First-principles data

Crystal  Symmetry  System  Method  Result
BaSr₂Ti₃O₉  Cmmm  -  BLYP  CBM effective mass 0.57 m_0
ScInAl₂O₆  R3  -1% biaxial strain parallel to (112̄0)  DFT-PBEsol  strain energy per atom 2.042 meV atom⁻¹; avg. in-plane stress (+ = tension) -3.302 GPa